First-principles data

| Formula | Space group | Case | Functional | Remark | Result |
|---|---|---|---|---|---|
| Ni<sub>7</sub>Ta | Fm-3m | - | SevenNet-0 (machine-learned potential) | - | minimum optical phonon frequency ω<sub>min</sub> at the Γ point (imaginary modes negative) 77.92 cm^-1 |
| Ga<sub>3</sub>Co<sub>2</sub>Mn | P4/mmm | - | HISS | - | theoretical band gap 0.00 eV |
| Cr<sub>2</sub>V<sub>2</sub>C<sub>3</sub> | C2/m | (001) biaxial strain, ε<sub>∥</sub> = +1.5%, ε<sub>⊥</sub> = 0 | TM | - | electronic DOS in a window of about ±0.2 eV centered on the Fermi energy 0.688 states/eV per atom |
| AlCu<sub>3</sub>Ni<sub>3</sub>Rh | R3m | - | DFT (LDA) | doubtful: it includes the strain energy of another functional's geometry | E<sub>form</sub> -0.09 eV atom⁻¹ |
| InNiPtMg | F-43m | at p = 6 GPa | DFT-r2SCAN | - | cell volume per atom 15.0 Å3/atom |
| Ce<sub>2</sub>S<sub>2</sub>Te | P-3m1 | - | DFT-PBEsol | - | total magnetic moment per atom 0.40 μ_B/atom |
| Ir<sub>2</sub>MnGa | P4/mmm | - | DFT-PBEsol | - | mass per unit volume 15.56 g cm⁻³; mean nearest-neighbor separation 2.604 Å; lattice parameter a 4.230 Å; c lattice constant 3.037 Å; average Ga-site bond length (12 nearest neighbors) 2.733 Å |
| La<sub>4</sub>As<sub>2</sub>SbBi | P2/m | ε_[100] = +1.2%, uniaxial | DFT-HSE06 | - | theoretical band gap 0.00 eV |
| Ti<sub>2</sub>CSb | P6<sub>3</sub>/mmc | - | DFT-r2SCAN | - | C33 243.3 GPa; C44 97.59 GPa; ν<sub>H</sub> 0.324; longitudinal wave speed c<sub>L</sub> in a polycrystal 5.895 km s⁻¹; shear sound speed (polycrystalline) 3.009 km s⁻¹; Debye temperature from elastic constants 407.7 K |
| MoNb<sub>2</sub>O<sub>8</sub> | Cmm2 | at p = 7.5 GPa | DD-RSH-CAM | - | theoretical band gap 3.20 eV |
| PdCo<sub>3</sub> | P-6m2 | - | DFT-PBEsol | - | orbital magnetic moment of the most magnetic element 0.087 μ_B |
| Pb3Mg2S5 | C2/m | on the lattice of Pb3Cd2S5 | DFT-r2SCAN | - | directional harmonic mean hole mass ⟨1/m<sub>h</sub>*⟩⁻¹ 0.287 m₀ |